Simulation summary

When Pd2Ga2Al (space group No. 164) is calculated with rSCAN, the DOS within ~0.2 eV of EF is 0.224 states/eV per atom.

When Sr2Au3Sn (space group R-3m) is calculated with rev-vdW-DF2, the DOS within ~0.2 eV of EF is 0.424 states/eV per atom.

When Nb2TaMo3 (space group P4mm) is calculated with DFT-LDA, the DOS within ~0.2 eV of EF is 0.580 states/eV per atom.

When Ta3Nb5Au2 (space group Amm2) (at 4 GPa) is calculated with r²SCAN+D3(BJ)-ATM+SOC, the DOS within ~0.2 eV of EF is 0.868 states/eV per atom.

We ran hybrid DFT (HSE06) on Mg2PbSiBi4 (space group No. 82) and found that its DOS within ~0.2 eV of EF is 0.024 states/eV per atom.

When MnAl2 (space group P4/mmm) is calculated with DFT (PBEsol), the DOS within ~0.2 eV of EF is 0.555 states/eV per atom, the average electron speed at the Fermi level is 3.776 10⁵ m/s, the spin polarization near EF is -3.44 % and the maximum atom-resolved spin moment is 1.378 μB.

We ran rMS-RPBEl on In2Si (space group No. 140) (keeping the In2Al lattice) and found that its DOS within ~0.2 eV of EF is 0.409 states/eV per atom.

When V4NbGe4 (space group No. 87) is calculated with WC, the DOS within ~0.2 eV of EF is 0.877 states/eV per atom.